Computed values

Crystal & Symmetry & Case & Functional & Remark & Result \\
\hline
clean α-Al₂O₃(0001) & - & surface Al atom (bonded to 3 O, and to N of the adsorbate; 0.6 Å above the adsorbate-free surface's top heavy atom) beside the adsorbed product of the step NH3 → NH2* + H* (NH3 dissociates at a bond to H), surface coverage 0.73 nm⁻² & HSE06 ΔSCF on r²SCAN+rVV10 geometries & the product may have lower forms & aluminum 2p3/2 core-electron binding energy shift (ΔCEBE) from the same level in the substrate -0.56 eV \\
amorphous In-Zn oxide (In:Zn = 1:1) & - & O atom (bonded to 2 In and 2 Zn; 2.64 Å from the defect) at an O vacancy with one H 3.6 Å away (charge -1; as H on metal; the missing O was bonded to 1 In and 3 Zn; the metals nearest to the vacant site are In at 2.0 Å, Zn at 2.1 Å, In at 2.4 Å, In at 2.6 Å and Zn at 3.1 Å) & r2SCAN & not checked against measurements; a learned potential made the glass; it may ionize in a larger cell; metals trap two of the electrons, and in HSE06 such forms are almost never as stable as charge +1; without the cell's charged background, about 0.2 eV higher per unit of positive charge; with the core hole its sign may differ & O 1s BE shift (initial state only) vs. mean O BE of the defect-free film -0.07 eV; initial-state O 1s core-level shift (CLS) from the same atom's binding energy in the pristine structure 0.19 eV \\
amorphous InGaZnO₄ generated with a cooling rate of 3 K/ps & - & O atom (bonded to 4 In; 2.65 Å from the defect) at an O vacancy with one H 3.6 Å away (charge -1; as H on metal; the missing O was bonded to 2 In and 1 Zn; the metals nearest to the vacant site are Zn at 1.4 Å, Ga at 1.5 Å, In at 2.4 Å, Zn at 2.9 Å and Zn at 3.5 Å) & r2SCAN & not checked against measurements; a learned potential made the glass; metals trap two of the electrons, and in HSE06 such forms are almost never as stable as charge +1; without the cell's charged background, about 0.2 eV higher per unit of positive charge; with the core hole its sign may differ & O 1s BE shift (initial state only) vs. mean O BE of the defect-free film -0.05 eV; initial-state O 1s core-level shift (CLS) from the same atom's binding energy in the pristine structure -0.07 eV \\
MgZnSe₂ & #115 & Nb on the Mg site (Nb_Mg), ordered alloy, at the chemical-potential limit that minimizes the defect formation energy, μ_Nb = -0.41 eV and μ_Mg = -1.45 eV referenced to the elements & r²SCAN+rVV10 with HSE06 band edges & an unsure finite-size correction; not checked against measurements & formation energy at the VBM for charge state +3 -1.07 eV \\
Ge(GeH₃)₂(OH)-GeH₃ + HF + H₃O⁺ in water, Ge-Ge bond cleavage (cluster model of germanium) & - & 3 additional explicit water molecules, 1 M preassociated etchant, associative pathway & PBE0-D3(BJ)/SMD//B3LYP-D4 & this method missed its lab check; a structure keeps a stray imaginary mode & ΔG‡(TS1) vs. separated reactants (Ge–F formation + H transfer, 25 °C) 23.9 kJ mol⁻¹ \\
zinc-blende CdTe & F-43m & Re on Cd's site & HSE06 & spin-orbit coupling matters here, and is left out; less sure for a partly filled d or f shell; a charge may not be stable & (+2/+1) charge transition level above the VBM 0.21 eV; (+2/+1) charge transition level below the CBM 1.36 eV \\
NiSi2 & Fm-3m & Sn migration by the vacancy mechanism, on Si's site, paired with a vacancy of Si & r2SCAN & - & q_Bader(Sn) at the transition state 0.59 e; magnetic moment of Sn at the transition state 0 μB; relaxation volume at the saddle point 3.7 Å³; shortest Sn–Ni separation in the transition-state geometry 2.42 Å; shortest Sn–Si separation in the transition-state geometry 2.76 Å \\
glassy WO₃ & - & reaction W-O + H2S → W-SH + H-O of one molecule with one W-O bond, breaking one 1.94 Å bond, chosen for its low saddle-point energy, between an attacked W with 5 O ligands and a leaving O linking 2 W at an angle of 105° & r²SCAN+rVV10 & a learned potential made the glass; other bonds change too; its cells are open ones, with large voids; counted from a lower form of the glass & ZPVE contribution to the reactant-complex energy (w.r.t. the infinitely separated molecule and glass) 0.10 eV \\